Computed values

Crystal  Space group  Case  Theory  Remark  Result
VW5Mo6  Immm  substitutional Nb impurity at the Mo site (next to 2 V and 6 W), 1 of 12 replaced  PET-OMAD-S (machine-learned potential)  -  ΔE_sub 0.0 eV
CaCu3Sn4O12  Im-3  neutral Cu-site vacancy, cell size N_atoms = 40  HSE  doubtful  calculated max. energy gap near E_F 1.544 eV